Relaxed structures from a DFT study of the aqueous cleavage of the In-P bond of In(OH)2(H2O)-PH2 (a cluster model of InP) by water; 4 further explicit waters, hydrolysis

They can include metastable forms and fragments. Learned potentials proposed many of the starting structures.

An intermediate (16 H, 1 In, 8 O and 1 P atoms, singlet), relaxed in B3LYP-D4 in a continuum of water:
26
pbc="F F F"
O -1.922 0.181 0.827
In 0.139 -0.275 -0.094
O 0.292 2.069 -0.122
O -0.155 -2.386 0.021
P 2.714 -0.406 -1.153
O 0.94 -0.088 1.859
O -0.626 0.084 -2.043
O -3.069 0.923 -1.524
O -2.461 -2.443 1.301
O 2.178 2.213 1.782
H -2.497 0.503 0.084
H 1.009 2.329 0.519
H -3.112 1.877 -1.682
H -0.247 -2.756 -0.87
H 3.314 0.804 -1.561
H 3.749 -0.925 -0.348
H 1.494 -0.86 2.047
H 2.912 -1.172 -2.321
H -2.155 0.638 -1.841
H -0.64 -0.75 -2.535
H -2.287 -0.702 1.095
H -2.305 -2.742 2.21
H -1.575 -2.542 0.83
H 1.963 2.731 2.572
H 1.777 1.298 1.937
H 0.571 2.4 -0.99

The reactants' complex (16 H, 1 In, 8 O and 1 P atoms, singlet), relaxed in B3LYP-D4 in a continuum of water:
26
pbc="F F F"
O -1.47 -0.286 -1.057
In -0.094 -1.078 0.341
O 1.433 0.379 0.377
O 1.17 -1.975 -1.516
P -0.162 -3.208 1.664
O 1.342 1.231 2.904
O 0.703 2.848 -0.333
O -1.955 2.108 0.096
O -0.026 -0.311 -3.291
O -1.101 0.31 1.987
H -2.235 -0.873 -1.152
H 2.241 0.051 -0.044
H 0.903 -2.887 -1.713
H 0.87 -1.436 -2.296
H -1.567 -3.133 1.87
H -0.271 -4.032 0.51
H 1.786 0.612 3.503
H 1.551 0.904 1.984
H 1.019 1.921 -0.126
H 0.888 2.975 -1.275
H -1.072 2.514 -0.068
H -1.905 1.265 -0.429
H -0.644 -0.203 -2.509
H 0.416 0.546 -3.39
H -1.473 1.068 1.466
H -0.346 0.69 2.498

The reactants' complex (16 H, 1 In, 8 O and 1 P atoms, singlet), relaxed in B3LYP-D4 in a continuum of water:
26
pbc="F F F"
O -1.54 0.279 -0.464
In -0.67 -1.145 0.831
O 1.408 -0.63 0.274
O 1.635 -1.27 -2.307
P -0.983 -3.605 0.477
O 0.802 1.904 3.202
O 1.812 1.954 0.65
O -0.435 2.683 -0.752
O -0.891 -0.506 -2.93
O -0.766 -0.161 2.664
H -2.498 0.333 -0.324
H 1.568 -0.842 -0.691
H 2.252 -0.717 -2.809
H 0.729 -1.001 -2.617
H -2.352 -3.564 0.862
H -1.265 -3.431 -0.907
H 0.223 1.098 3.049
H 1.458 1.626 3.858
H 1.603 0.353 0.392
H 1.056 2.312 0.122
H -0.88 1.791 -0.664
H -0.299 2.806 -1.703
H -1.204 -0.226 -2.021
H -1.451 -1.259 -3.172
H -0.822 -0.8 3.391
H 1.51 2.018 1.59
